Calculated properties

In₂PbF₄ (I4/mmm, no. 139) by LDA -> atomic volume 18 Å³/atom